Simulation summary

transition-state theory on optB88-vdW//r2SCAN+rVV10 (no better than guessing on published processes) predicts that the initial uptake of (2,4-dimethylpentadienyl)(ethylcyclopentadienyl)ruthenium after the inhibitor bis(dimethylamino)dimethylsilane (100 Pa; a full layer wherever it stays) on bare Ru(0001) versus methylated amorphous SiO2 (a model of SiOCH), with 2.8 Si-CH3 and 1.4 OH per nm² (precursor at 10 Pa) (remark: r2SCAN+rVV10 missed its lab check on sticking probabilities; first steps on ideal surfaces, not a film's selectivity; one patch of a glass that a learned potential made; the slab may have a lower form; this approach missed its lab check on selectivity; uptake on Ru(0001) may be too high; uptake on SiOCH is rough) has a log10 of the uptake rate on Ru(0001) over that on SiOCH (150 °C) of 11.3, a log10 of the uptake rate on Ru(0001) over that on SiOCH (250 °C) of 8.5 and a log10 of the uptake rate on Ru(0001) over that on SiOCH (350 °C) of 6.4.